gaseous NiI2, name: nickel diiodide by ωB97X-D3(BJ) -> net Hirshfeld charge on the Ni atom 0.27 e, Hirshfeld charge on each I atom -0.13 e, Hirshfeld spin on Ni 1.59, Hirshfeld spin density on each iodine atom 0.21
gaseous Ni(acac)2, name: bis(acetylacetonato)nickel by ωB97X-D3(BJ) (remark: a ground state's spin is unsure) -> net Hirshfeld charge on the Ni atom 0.29 e, Hirshfeld charge on each acetylacetonato ligand -0.15 e
gaseous Ni(CO)3(PF3)⁺, doublet, cation of: tricarbonyl(trifluorophosphine)nickel by ωB97X-D3(BJ) -> net Hirshfeld charge on the Ni atom 0.13 e, Hirshfeld charge on each CO ligand 0.19 e, Hirshfeld charge of the trifluorophosphine ligand 0.31 e, Hirshfeld spin on Ni 0.92, spin population per CO ligand (Hirshfeld) 0.01, Hirshfeld spin population on the trifluorophosphine ligand 0.06
gaseous Ni(O2CH)2⁻, doublet, anion of: bis(formato)nickel by ωB97X-D3(BJ) -> net Hirshfeld charge on the Ni atom 0.07 e, Hirshfeld charge on each formato ligand -0.54 e, Hirshfeld spin on Ni 0.93, Hirshfeld spin population on each formato ligand 0.03
gaseous NiCl2(NMe3), name: dichloro(trimethylamine)nickel by ωB97X-D3(BJ) -> net Hirshfeld charge on the Ni atom 0.33 e, Hirshfeld charge on each Cl atom -0.31 e, Hirshfeld charge on the trimethylamine ligand 0.29 e, Hirshfeld spin on Ni 1.67, Hirshfeld spin density on each chlorine atom 0.12, Hirshfeld spin population on the trimethylamine ligand 0.1
gaseous Ni(OAc)⁻, triplet, anion of: (acetato)nickel by ωB97X-D3(BJ) (remark: a ground state's spin is unsure) -> net Hirshfeld charge on the Ni atom -0.40 e, Hirshfeld charge on the acetato ligand -0.60 e, Hirshfeld spin on Ni 1.91, Hirshfeld spin population on the acetato ligand 0.09
gaseous NiCpF, name: (cyclopentadienyl)fluoronickel by ωB97X-D3(BJ) -> net Hirshfeld charge on the Ni atom 0.37 e, Hirshfeld charge of the cyclopentadienyl ligand -0.02 e, net Hirshfeld charge on the F atom -0.35 e, Hirshfeld spin on Ni 1.52, cyclopentadienyl ligand spin population from Hirshfeld analysis 0.35, Hirshfeld spin on F 0.13
gaseous Ni(NH3)⁻, doublet, in loosely held pieces, anion of: amminenickel by ωB97X-D3(BJ) -> net Hirshfeld charge on the Ni atom -0.86 e, Hirshfeld spin on Ni 1.01
gaseous Ni(iPr-amd)⁻, singlet, rearranged, anion of: (N,N'-diisopropylacetamidinato)nickel by ωB97X-D3(BJ) (remark: lacks the spin-orbit correction) -> net Hirshfeld charge on the Ni atom -0.34 e
gaseous Ni(MeCp)(OH)⁻, doublet, anion of: hydroxo(methylcyclopentadienyl)nickel by ωB97X-D3(BJ) -> net Hirshfeld charge on the Ni atom 0.04 e, Hirshfeld charge on the MeCp ligand -0.61 e, Hirshfeld charge on the hydroxyl group -0.42 e, Hirshfeld spin on Ni 0.91, Hirshfeld spin on the C₅H₄Me ligand 0.04, Hirshfeld fragment spin population ρ_spin of the hydroxo ligand 0.05
gaseous NiCl2(NHMe2), name: dichloro(dimethylamine)nickel by ωB97X-D3(BJ) -> net Hirshfeld charge on the Ni atom 0.33 e, Hirshfeld charge on each Cl atom -0.31 e, Hirshfeld charge on the dimethylamine ligand 0.30 e, Hirshfeld spin on Ni 1.67, Hirshfeld spin density on each chlorine atom 0.11, Hirshfeld spin population on the dimethylamine ligand 0.1
gaseous Ni(CO)3(OH2)⁺, doublet, cation of: aquatricarbonylnickel by ωB97X-D3(BJ) -> net Hirshfeld charge on the Ni atom 0.18 e, Hirshfeld charge on each CO ligand 0.18 e, Hirshfeld charge on the aqua ligand 0.27 e, Hirshfeld spin on Ni 0.93, spin population per CO ligand (Hirshfeld) 0.01, Hirshfeld spin population on the aqua ligand 0.03
gaseous NiCp(allyl)⁻, doublet, anion of: (allyl)(cyclopentadienyl)nickel by ωB97X-D3(BJ) -> net Hirshfeld charge on the Ni atom 0.08 e, Hirshfeld charge of the cyclopentadienyl ligand -0.55 e, Hirshfeld partial charge on the allyl moiety -0.53 e, Hirshfeld spin on Ni 0.81, cyclopentadienyl ligand spin population from Hirshfeld analysis 0.08, Hirshfeld spin population on the allyl ligand 0.11
gaseous Ni(CO)3(NMe3), name: tricarbonyl(trimethylamine)nickel by ωB97X-D3(BJ) -> net Hirshfeld charge on the Ni atom -0.07 e, Hirshfeld charge on each CO ligand -0.05 e, Hirshfeld charge on the trimethylamine ligand 0.21 e
gaseous Ni(OH)(Me-amd)⁻, doublet, anion of: (N,N'-dimethylacetamidinato)(hydroxo)nickel by ωB97X-D3(BJ) -> net Hirshfeld charge on the Ni atom -0.04 e, Hirshfeld charge on the hydroxyl group -0.45 e, Hirshfeld charge on the N,N'-dimethylacetamidinato ligand -0.51 e, Hirshfeld spin on Ni 0.93, Hirshfeld fragment spin population ρ_spin of the hydroxo ligand 0.04, Hirshfeld spin population on the N,N'-dimethylacetamidinato ligand 0.03
gaseous NiCpH⁻, doublet, anion of: (cyclopentadienyl)hydridonickel by ωB97X-D3(BJ) -> net Hirshfeld charge on the Ni atom -0.16 e, Hirshfeld charge of the cyclopentadienyl ligand -0.59 e, Hirshfeld partial charge on the terminal hydrogen bound to the central nickel -0.25 e, Hirshfeld spin on Ni 0.96, cyclopentadienyl ligand spin population from Hirshfeld analysis 0.04, Hirshfeld ρs of the terminal H at the central Ni 0.00